Within r2SCAN+rVV10, CuW₂O₇ in #15 is found to have an energy of formation of -2.01 eV per atom.
Mn3OsIr8B4 in R3m was studied in r²SCAN, where its energy of formation equals -0.25 eV per atom.
LaGaWO₆ in #14 was studied in r²SCAN, where its energy of formation equals -2.68 eV per atom.
Within r2SCAN+rVV10, Cu₃WSe₅ in #147 is found to have an energy of formation of -0.28 eV per atom.
V₃NiSb₅ in #6 was studied in r2SCAN+rVV10, where its energy of formation equals -0.22 eV per atom.
Cr₃Pt in #223 was studied in r²SCAN, where its energy of formation equals -0.15 eV per atom.
TiNiSi in #189 was studied in r²SCAN, where its energy of formation equals -0.82 eV per atom.
Within r²SCAN, Mg₄HfN₄ in #147 is found to have an energy of formation of -1.16 eV per atom.
Fe₂Nb₄O₁₃ in #12 was studied in r²SCAN, where its energy of formation equals -2.54 eV per atom.
Within r²SCAN, K₂Ti₅Te₈ in #6 is found to have an energy of formation of -0.93 eV per atom.
ZrNbN₃ in #161 was studied in r²SCAN, where its energy of formation equals -1.37 eV per atom.
GaHfN in Pma2 was studied in r²SCAN, where its energy of formation equals -1.20 eV per atom.
YAgO₂ in #194 was studied in r²SCAN, where its energy of formation equals -2.48 eV per atom.
Mn₂VGa in #225 was studied in PBEsol, where its energy of formation equals -0.22 eV per atom.
Mg₃SnP₂Se₂ in #62 was studied in r2SCAN+rVV10, where its energy of formation equals -0.86 eV per atom.
Within r²SCAN, Rb4SiO4 in I-4 is found to have an energy of formation of -2.09 eV per atom.